Calculated properties

TlBiMo2O6 (space group Pmm2), +3% biaxial strain in the (100) plane
functional: rev-vdW-DF2
density of states within about 0.2 eV of the Fermi energy: 0.365 states/eV per atom
mean biaxial stress (tension positive): 8.243 GPa

Nb₃Hf₅ (space group Pm), under 5 GPa pressure
functional: LDA
density of states within about 0.2 eV of the Fermi energy: 1.113 states/eV per atom

CSi₃ (space group P4̄m2), +1.5% shear, axes [100] and [001]
functional: GFN1-xTB (tight binding)
density of states within about 0.2 eV of the Fermi energy: 0.102 states/eV per atom
strain energy per atom: 1.036 meV atom⁻¹
τ: 1.339 GPa

WHfSTe3, sheet, on the lattice of WMoSTe3
functional: PBEsol
density of states within about 0.2 eV of the Fermi energy: 0.592 states/eV per atom

L10 NiFe (space group P4/mmm), -2.4% biaxial strain in the (001) plane
functional: LDA
density of states within about 0.2 eV of the Fermi energy: 0.811 states/eV per atom
⟨vF⟩: 3.787 10⁵ m/s
near-EF spin polarization: -8.78 %
maximum local spin moment: 2.293 μB
lab value: unstrained Fe0.5Ni0.5 (alloy, Fm-3m): ordered moment 2.6 μB (for Fe, neutron diffraction and magnetometry)

Pt₂PdFe (space group P4/mmm), constrained to the FePdNi₂ lattice
functional: revTPSS
density of states within about 0.2 eV of the Fermi energy: 0.989 states/eV per atom
near-EF spin polarization: -37.02 %
maximum local spin moment: 2.907 μB

YFeO3 (space group Pm-3m), on the lattice of YAlO3
functional: r2SCAN
density of states within about 0.2 eV of the Fermi energy: 0.392 states/eV per atom
near-EF spin polarization: -62.03 %
maximum local spin moment: 2.444 μB

AlTiBi₂O₆ (space group P4/mmm)
functional: r2SCAN
density of states within about 0.2 eV of the Fermi energy: 0.366 states/eV per atom

Ni₂CoSi₆ (space group I4/mmm), under biaxial strain of +1% in the (110) plane
functional: LDA
density of states within about 0.2 eV of the Fermi energy: 0.179 states/eV per atom

Cu3Au-type Au₃Li, constrained to the NiAu₃ lattice
functional: PBEsol
remark: doubtful
density of states within about 0.2 eV of the Fermi energy: 0.286 states/eV per atom
⟨vF⟩: 7.325 10⁵ m/s

Sn₄AuCo (space group C2/m)
functional: LDA
density of states within about 0.2 eV of the Fermi energy: 0.636 states/eV per atom
near-EF spin polarization: -6.71 %
maximum local spin moment: 0.450 μB

ReMoS₄ (space group Pm), uniaxially strained by +0.5% along [100]
functional: r2SCAN
density of states within about 0.2 eV of the Fermi energy: 0.498 states/eV per atom

rutile iridium(IV) oxide, under 8 GPa pressure
functional: vdW-DF2
density of states within about 0.2 eV of the Fermi energy: 0.542 states/eV per atom

CoTa₂ (space group I4/mcm), under biaxial strain of +2% in the (001) plane
functional: PW91
density of states within about 0.2 eV of the Fermi energy: 0.921 states/eV per atom

Au₂Ti (space group I4/mmm)
functional: r2SCAN
density of states within about 0.2 eV of the Fermi energy: 0.463 states/eV per atom
⟨vF⟩: 3.264 10⁵ m/s
near-EF spin polarization: 45.01 %
maximum local spin moment: 0.458 μB

Tl2SbBi (space group P4mm), on the lattice of In2SbBi
functional: PBE+D3(BJ)
density of states within about 0.2 eV of the Fermi energy: 0.449 states/eV per atom
⟨vF⟩: 6.311 10⁵ m/s

δ′-niobium(III) nitride (space group P6₃/mmc)
functional: PBE
density of states within about 0.2 eV of the Fermi energy: 0.205 states/eV per atom
⟨vF⟩: 4.468 10⁵ m/s

FeCo2Sn3 (space group Cmmm)
functional: r2SCAN
density of states within about 0.2 eV of the Fermi energy: 0.549 states/eV per atom
near-EF spin polarization: -7.67 %
maximum local spin moment: 2.506 μB

ordered NbSe₀.₅S₀.₅ (space group P6̄m2), constrained to the V₂SeS lattice
functional: PBEsol+SOC
density of states within about 0.2 eV of the Fermi energy: 0.557 states/eV per atom
⟨vF⟩: 5.456 10⁵ m/s

TiNaNBr (space group R3m), under biaxial strain of -1% in the (112̄0) plane
functional: PBEsol
density of states within about 0.2 eV of the Fermi energy: 0.417 states/eV per atom
⟨vF⟩: 1.846 10⁵ m/s
near-EF spin polarization: 26.25 %
maximum local spin moment: 0.689 μB
strain energy per atom: 1.768 meV atom⁻¹
mean biaxial stress (tension positive): -1.634 GPa

L12 AlPt₃, constrained to the Pt₃In lattice
functional: r2SCAN
density of states within about 0.2 eV of the Fermi energy: 0.753 states/eV per atom
⟨vF⟩: 3.778 10⁵ m/s

Sc3RuIr2P3 (space group Amm2), +2% biaxial strain in the (010) plane
functional: r2SCAN
density of states within about 0.2 eV of the Fermi energy: 0.458 states/eV per atom
strain energy per atom: 13.16 meV atom⁻¹
mean biaxial stress (tension positive): 6.901 GPa

PdCoFe₂ (space group Imm2), constrained to the Fe₂CoNi lattice
functional: LDA
density of states within about 0.2 eV of the Fermi energy: 1.384 states/eV per atom
⟨vF⟩: 2.220 10⁵ m/s
near-EF spin polarization: 10.04 %
maximum local spin moment: 2.132 μB

NiPdCo₂Ge₄ (space group Pm), constrained to the Pt₂PdNiGe₄ lattice
functional: vdW-DF-cx
density of states within about 0.2 eV of the Fermi energy: 0.532 states/eV per atom

Sn₄GePb₃ (space group Pm)
functional: LAK
density of states within about 0.2 eV of the Fermi energy: 0.160 states/eV per atom

AuPt (space group Pm3̄m)
functional: RPBE
density of states within about 0.2 eV of the Fermi energy: 0.774 states/eV per atom
⟨vF⟩: 4.409 10⁵ m/s
modulus of rigidity (Hill average): 36.36 GPa
VRH Young's modulus: 102.1 GPa
energy per atom referenced to the CuPt-type structure: 81.34 meV atom⁻¹
polycrystalline Poisson's ratio ν (Hill average): 0.404

niobium(IV) telluride, sheet
functional: r2SCAN
density of states within about 0.2 eV of the Fermi energy: 0.990 states/eV per atom

bcc wolfram
functional: WC
density of states within about 0.2 eV of the Fermi energy: 0.453 states/eV per atom
⟨vF⟩: 8.197 10⁵ m/s
modulus of rigidity (Hill average): 154.9 GPa
VRH Young's modulus: 400.6 GPa
stiffness matrix element C11: 539.7 GPa
stiffness matrix element C12: 213.8 GPa
lab value: shear modulus 150 GPa, Young's modulus 390 GPa (fiber), C11 501 GPa (cubic, single crystal, 293 K), C12 198 GPa (cubic, single crystal, 293 K)

ordered CdSe₀.₅Te₀.₅ (space group C2/m)
functional: rev-vdW-DF2
density of states within about 0.2 eV of the Fermi energy: 0.236 states/eV per atom

Cr3Si-type trimolybdenum silicide
functional: r2SCAN
density of states within about 0.2 eV of the Fermi energy: 0.402 states/eV per atom

ReTiTe₄ (space group P6̄m2), under 0.5 GPa pressure
functional: r2SCAN+rVV10
density of states within about 0.2 eV of the Fermi energy: 0.492 states/eV per atom
near-EF spin polarization: 38.86 %
maximum local spin moment: 0.827 μB

ordered Sn₀.₅Ge₀.₅Te₂ (space group P3̄m1)
functional: vdW-DF-C09
remark: doubtful
density of states within about 0.2 eV of the Fermi energy: 0.716 states/eV per atom